We ran DFT-PBEsol on Ta2RuPt in Cmmm (+1.6% axial strain in the [001] direction) and found that its average DOS within approximately ±0.2 eV of the Fermi level is 0.543 states/eV per atom, its total energy per atom referenced to zero strain is 2.181 meV/atom and its uniaxial stress (tension positive) is 3.139 GPa.
When Ta3VCo2 in Fmm2 (+0.5% axial strain in the [001] direction) is calculated with hybrid DFT (HSE06), the average DOS within approximately ±0.2 eV of the Fermi level is 0.570 states/eV per atom.
We ran DFT-PBEsol on Nb3CrC3 in R3m (biaxially strained by +1.5% in the (0001) plane) and found that its average DOS within approximately ±0.2 eV of the Fermi level is 0.371 states/eV per atom, its total energy per atom referenced to zero strain is 8.939 meV/atom and its average in-plane stress (tensile positive) is 8.208 GPa.
We ran AM05 on Ba2LaCoO6 in Fm-3m (biaxially strained by +2% in the (001) plane) and found that its average DOS within approximately ±0.2 eV of the Fermi level is 0.563 states/eV per atom, its spin polarization around the Fermi energy is -98.76 % and its maximum local spin moment is 1.353 Bohr magnetons.
We ran DFT (r2SCAN) on Ba2AgHg4Sb3 in P-4m2 (on the lattice of Ba2AgAu4Sb3) (remark: doubtful) and found that its average DOS within approximately ±0.2 eV of the Fermi level is 0.379 states/eV per atom.
We ran TM on Pb2Cr3As2O2 in I-4m2 (biaxially strained by -2% in the (001) plane) and found that its average DOS within approximately ±0.2 eV of the Fermi level is 0.582 states/eV per atom, its spin polarization around the Fermi energy is 47.52 % and its maximum local spin moment is 3.130 Bohr magnetons.
We ran v2-sregTM on Mg2ScCd in I4/mmm and found that its average DOS within approximately ±0.2 eV of the Fermi level is 0.482 states/eV per atom.
When beta-Nb2C (-3% axial strain in the [11-20] direction) is calculated with DFT (LDA), the average DOS within approximately ±0.2 eV of the Fermi level is 0.458 states/eV per atom.
We ran DFT-PBEsol on Mg3NiAu2 in P4/mmm and found that its average DOS within approximately ±0.2 eV of the Fermi level is 0.351 states/eV per atom.
When SmTi2AlN in P4/mmm (P = 3 GPa) is calculated with DFT-PBEsol, the average DOS within approximately ±0.2 eV of the Fermi level is 1.807 states/eV per atom, the spin polarization around the Fermi energy is 58.24 % and the maximum local spin moment is 5.257 Bohr magnetons.
We ran OFR2 on UAuCu4 in F-43m and found that its average DOS within approximately ±0.2 eV of the Fermi level is 2.188 states/eV per atom, its spin polarization around the Fermi energy is 49.21 % and its maximum local spin moment is 0.382 Bohr magnetons.
When BaCa2Ag2Ga2 in R-3m is calculated with DFT-PBEsol, the average DOS within approximately ±0.2 eV of the Fermi level is 0.826 states/eV per atom.
We ran DFT-PBEsol on La3IrNi2Pb3 in P-62m (biaxially strained by -1.5% in the (0001) plane) and found that its average DOS within approximately ±0.2 eV of the Fermi level is 0.500 states/eV per atom, its total energy per atom referenced to zero strain is 4.114 meV/atom and its average in-plane stress (tensile positive) is -1.953 GPa.
We ran HISS on Y2CoIr2Ni in C2/m and found that its average DOS within approximately ±0.2 eV of the Fermi level is 0.488 states/eV per atom.
When NbNi8 in I4/mmm is calculated with DFT-PBEsol, the average DOS within approximately ±0.2 eV of the Fermi level is 1.264 states/eV per atom, the spin polarization around the Fermi energy is -25.11 % and the maximum local spin moment is 0.170 Bohr magnetons.
When BaTiSe3 in P63/mmc (-2% uniaxial strain along [0001]) is calculated with hybrid DFT (HSE06) (remark: doubtful), the average DOS within approximately ±0.2 eV of the Fermi level is 0.086 states/eV per atom.
We ran DFT-PBEsol on La2NiAuGe4 in Amm2 and found that its average DOS within approximately ±0.2 eV of the Fermi level is 0.363 states/eV per atom.
When YSn3 in Pm-3m (with the lattice vectors of USn3) is calculated with hybrid DFT (HSE06), the average DOS within approximately ±0.2 eV of the Fermi level is 0.415 states/eV per atom and the average Fermi velocity is 7.977 10⁵ m/s.
We ran DFT-PBEsol on RhPt2Cu4Ni in I4/mmm and found that its average DOS within approximately ±0.2 eV of the Fermi level is 1.419 states/eV per atom.
We ran vdW-DF-cx on NbAu2Co in P4/mmm and found that its average DOS within approximately ±0.2 eV of the Fermi level is 1.606 states/eV per atom, its average Fermi velocity is 1.912 10⁵ m/s, its spin polarization around the Fermi energy is 21.45 % and its maximum local spin moment is 0.767 Bohr magnetons.
When HfZr2S3Te3 in Cm (biaxially strained by -1.2% in the (001) plane) is calculated with DFT (LDA), the average DOS within approximately ±0.2 eV of the Fermi level is 0.191 states/eV per atom.
When A15 V3Sn in Pm-3n (-1.2% axial strain in the [111] direction) is calculated with DFT (LDA), the average DOS within approximately ±0.2 eV of the Fermi level is 1.637 states/eV per atom.
We ran DFT (LDA) on YScTi2V2Ir4 in C222 (-4.5% biaxial strain in the (001) plane, other dimensions held) and found that its average DOS within approximately ±0.2 eV of the Fermi level is 0.646 states/eV per atom.
When ordered Ge2.5Si0.5C2 in Imm2 (P = 9 GPa) is calculated with DFT-PBEsol, the average DOS within approximately ±0.2 eV of the Fermi level is 0.195 states/eV per atom.
We ran AM05 on Au4AgCuAl2 in R-3m and found that its average DOS within approximately ±0.2 eV of the Fermi level is 0.252 states/eV per atom.
When MgCu2Zn3Si2 in P3m1 is calculated with DFT (LDA), the average DOS within approximately ±0.2 eV of the Fermi level is 0.282 states/eV per atom.
When Zr3VMoC5 in Cm is calculated with MS0, the average DOS within approximately ±0.2 eV of the Fermi level is 0.319 states/eV per atom.
When V3Co in Pm-3n (+1% axial strain in the [110] direction) is calculated with DFT (r2SCAN) (remark: doubtful: the average over energy may be far from the value at the Fermi level itself, and can even change the other way), the average DOS within approximately ±0.2 eV of the Fermi level is 0.649 states/eV per atom.
When Pd2MnGa in Fm-3m is calculated with DFT (r2SCAN), the average DOS within approximately ±0.2 eV of the Fermi level is 0.429 states/eV per atom, the average Fermi velocity is 7.731 10⁵ m/s, the spin polarization around the Fermi energy is -18.36 % and the maximum local spin moment is 4.100 Bohr magnetons.
When Ca2ZnSi in Fm-3m is calculated with hybrid DFT (HSE06), the average DOS within approximately ±0.2 eV of the Fermi level is 0.150 states/eV per atom and the average Fermi velocity is 4.361 10⁵ m/s.
When Sr2PtZn3Ga4 in P-4m2 is calculated with DFT (r2SCAN), the average DOS within approximately ±0.2 eV of the Fermi level is 0.404 states/eV per atom.
When ZrPt3Ge2Si2 in Pm is calculated with mBEEF, the average DOS within approximately ±0.2 eV of the Fermi level is 0.383 states/eV per atom.